Formula	Space group	Case	Method	Remark	γ_surf [J m⁻²]
MgSrBaAs2	Cmc21, #36	(110) facet, film thickness 13.1 Å	DFT-LDA	doubtful: it includes the strain energy of another functional's geometry	0.93